DFT results

rev-vdW-DF2//r²SCAN+rVV10 run on CuCl(110), reaction Cu(NMe2)* → Cu vacancy + Cu(NMe2)(g) at a top Cu atom (originally bonded to 3 Cl), 1.60 nm² cell (remark: not checked against measurements; the whole slab distorted, so it may not be the real surface) finished: etch product desorption energy = 3.07 eV